HgGa4Sb4Te (space group R3m), (11-20) facet, film 6.5 angstroms in thickness; DFT (r2SCAN); ionisation energy: 4.93 eV
Sr5Sn2 (space group C2/c), (001) facet, film 4.2 angstroms in thickness; DFT (r2SCAN); ionisation energy: 2.40 eV
SrPtPdO6 (space group P312), (11-20) facet, film 5.2 angstroms in thickness; DFT-PBEsol; ionisation energy: 6.38 eV
In3Al2As4Sb (space group Imm2), (100) surface, 8.5 Å film; HLE16; ionisation energy: 6.14 eV
Rb2LiCrBr6 (space group P-3m1), (10-10) facet, film 18.9 angstroms in thickness; HISS; ionisation energy: 6.93 eV
ordered CdSe0.2Te0.8 (space group Imm2), (010) facet, film 11.3 angstroms in thickness; DFT-PBEsol; ionisation energy: 5.28 eV
MgGa2SiN4 (space group I-42m), (100) facet, film 4.5 angstroms in thickness; hybrid DFT (HSE06); ionisation energy: 6.16 eV
CdAs2 (space group Pna2_1), (100) facet, film 10.3 angstroms in thickness; mBEEF; ionisation energy: 4.91 eV